r2SCAN+rVV10 gives Ag$_5$InO$_4$ [P2/m, monoclinic] a density of states within about 0.2 eV of the Fermi energy of 0.376 states/eV per atom.
DFT-PBEsol predicts that Pd$_2$PtAg [P4/mmm, tetragonal] has a Debye characteristic temperature from elastic data of 275.5 K.
DFT-r2SCAN gives MgZn$_4$S$_4$Se [R3m, rhombohedral] (+3% biaxial strain parallel to (0001)) (remark: without LO-TO splitting) a highest Γ-point phonon frequency of 378 cm-1.
DFT-r2SCAN gives Pt2NiCuAl2 [R3m] a cell parameter a of 4.027 Å, a c lattice constant of 20.63 Å, a density of 9.739 g/cc, a ⟨d$_{NN}$⟩ of 2.473 Å, a minimum distance from Al to its nearest neighbors of 2.456 Å and a maximum distance from Al to its first-shell neighbors of 2.544 Å.
HISS predicts that HfZrTaCu [I4/mmm, tetragonal] has a density of states within about 0.4 eV of the Fermi energy of 0.649 states/eV per atom and a maximum zone-centre vibrational frequency of the computational cell of 200.5 cm-1.
DFT-HSE06 gives CoAs2O6 [P-31m] (remark: not the ground state) a lowest zone-center optical phonon frequency (negative if imaginary) of 172.1 cm-1.
DFT-HSE06 predicts that MgLa$_2$Y [P4mm, tetragonal] (+0.8% biaxial strain parallel to (001)) has a computed band-gap energy of 0.00 eV.
DFT-PBEsol gives Ba2Al3GaO8 [P1] a volume per atom of 14.9 Å³ per atom.
DFT-HSE06 gives HgIn2Te4 [P-42m] a density of 6.169 g/cc, a ⟨d$_{NN}$⟩ of 2.821 Å, a cell parameter a of 6.273 Å, a c lattice constant of 6.436 Å and an average nearest-neighbor distance around Te (CN = 3) of 2.826 Å. Measurements on HgIn2Te4 (defect chalcopyrite, I-4) find a density of 6.3 g/cm³ (structure assignment marked uncertain).
GAM gives Sb3Se2 [R-3m] (-2.4% biaxial strain in the (0001) plane) a volume per atom of 32.0 Å³ per atom.
PET-OMAD-S+D3(BJ) (machine-learned potential) gives InGa$_3$Al$_2$Sb$_6$ [C222, orthorhombic] a volume per atom of 28.6 Å³ per atom.
DFT-PBEsol predicts that NbRhCo$_2$ [P4/mmm, tetragonal] has a density of states within about 0.2 eV of the Fermi energy of 0.872 states/eV per atom, a Fermi velocity averaged over the Fermi surface of 3.127 10⁵ m/s, a Voigt–Reuss–Hill shear modulus of 149.0 GPa, a VRH-averaged elastic modulus E of 377.0 GPa, an elastic stiffness coefficient c$_{11}$ of 416.3 GPa and an elastic stiffness coefficient c$_{12}$ of 207.1 GPa.